Computed values

When Fe4MgTi [No. 216] (-0.5% uniaxial strain along [111]) is calculated with r2SCAN+rVV10 (remark: doubtful), the net magnetization is 1.2 μ_B/atom.
When Mg2SnSiN4 [I-42m] (+1% uniaxial strain along [001]) is calculated with HSE06, the average volume per atom is 12 Å³ per atom.